Simulation summary

Within r2SCAN, V3Nb3Ir2 intermetallic [R32, rhombohedral] is found to have a phonon-limited basal-plane resistivity at room temperature of 23.66 micro-ohm cm, a phonon-limited electrical resistivity ρ_c at room temperature of 23.69 micro-ohm cm, a total EPC strength λ of 0.318 and an electron mean free path at room temperature of 6.541 nm.